First-principles data

Within r²SCAN+SOC, BaCaRuAlO₆ (space group F4̄3m) (remark: not the ground state) is found to have a largest spin moment on one atom of 1.931 μB and a largest orbital moment on one atom, in size of 0.023 μB.

Within r²SCAN+D3(BJ), a (001)-oriented BaSnS₃ surface (space group Pnma) (14.5 Å film) is found to have a computed smallest direct gap of 1.286 eV.

Within r²SCAN+rVV10, 1T-PtSe₂ is found to have a density of states within about 0.4 eV of the Fermi level of 0.220 states/eV per atom.

Within mBEEF, CaBi₂O₄ (space group C2/m) is found to have a formation energy of -1.85 eV per atom.

Within HSE, a (112̄0)-oriented Ca₃Mg₄Y₂ surface (space group P3̄m1) (11.0 Å film) is found to have a computed band gap of 0.00 eV.

The (010) surface of CuGe2As3 (space group Cc) (11.9 Å film) was studied in PET-OMAD-S (machine-learned potential), where its surface energy equals 0.64 J/m².

In₅P₂As₂Sb (space group Cm) was studied in r²SCAN, where its lattice constant a equals 14.35 Å, its lattice constant b equals 4.322 Å and its lattice constant c equals 10.59 Å.

Within GGA-PBEsol, niobium incorporated on the vanadium sublattice (Nb(V)) in VIr₆Rh (space group P4/mmm) (1 in 4) is found to have a density of states within about 0.4 eV of the Fermi level of 0.922 states/eV per atom.